DFT results

With r2SCAN on HSE06 geometries, we obtain for the complex formed by the O vacancy and N substituting for O in beta-gallium oxide (C2/m, monoclinic) (charge +2, spin 1/2, on the O site with 4 Ga at a mean 2.01 Å and the O site with 3 Ga at a mean 1.87 Å, about C1 symmetry, nucleus: Ga with 3 O at 1.83 to 1.87 Å and 1 N at 1.90 Å, 1.9 Å from the atom with the most spin) (remark: the isotropic part lacks core polarization; in a test radical the isotropic part was over 25% off the all-electron value) an isotropic ⁶⁹Ga hyperfine coupling a of -124 MHz and an axial ⁶⁹Ga hyperfine coupling b (A∥ = a + 2b) of 3.01 MHz.
With DD-PBE0 on HSE06 geometries, we obtain for interstitial N in wurtzite GaN (P63mc) (charge +1, spin 1, about Cs symmetry, nucleus: Ga with 4 N at 1.90 to 1.96 Å, 1.96 Å from the atom with the most spin) (remark: the isotropic part lacks core polarization) an isotropic ⁶⁹Ga hyperfine coupling a of 53.0 MHz and an axial ⁶⁹Ga hyperfine coupling b (A∥ = a + 2b) of 11.8 MHz.
Calculations on the C interstitial in zinc-blende gallium arsenide (F-43m, cubic) (charge 0, spin 1, about Cs symmetry, nucleus: Ga with 4 As at 2.41 to 2.44 Å, 3.52 Å from the atom with the most spin, mean of 2 alike) with r2SCAN on HSE06 geometries (remark: the isotropic part lacks core polarization; in a test radical the isotropic part was over 25% off the all-electron value) yield an isotropic ⁶⁹Ga hyperfine coupling a of 70.8 MHz and an axial ⁶⁹Ga hyperfine coupling b (A∥ = a + 2b) of 5.91 MHz.
Calculations on Mn substituting for Ga in IGZO (P2/m, monoclinic) (Ga and Zn ordered in rows, charge +2, spin 1, about Cs symmetry, nucleus: Ga with 5 O at 1.85 to 2.09 Å, 3.35 Å from the atom with the most spin, mean of 2 alike) with HSE06 (remark: the isotropic part lacks core polarization) yield an isotropic ⁶⁹Ga hyperfine coupling a of 13.2 MHz and an axial ⁶⁹Ga hyperfine coupling b (A∥ = a + 2b) of 0.54 MHz.
Calculations on Ga substituting for Si in alpha-quartz silica (P3_221, trigonal) (charge 0, spin 1/2, about C1 symmetry, nucleus: Ga with 4 O at 1.76 to 2.00 Å, part of the defect, 2.0 Å from the atom with the most spin) with HSE06 (remark: HSE06, which gave the structure, may spread the hole too far; the isotropic part lacks core polarization) yield an isotropic ⁶⁹Ga hyperfine coupling a of -37.9 MHz and an axial ⁶⁹Ga hyperfine coupling b (A∥ = a + 2b) of -1.26 MHz.